With PBEsol on HSE06 geometries, we obtain for the model's only Hf atom bonded to eight O in the amorphous HfO2 in a stack of HfO2/SiO2 on Si0.5Ge0.5(001) strained to Si (remark: atoms' shifts narrowly missed their lab check; one small model of the interface; the alloy is an ordered stand-in; the frozen core made Hf's shifts 21% too large in test molecules) an initial-state Hf 4f binding energy minus the mean value inside amorphous HfO2 of 0.33 eV.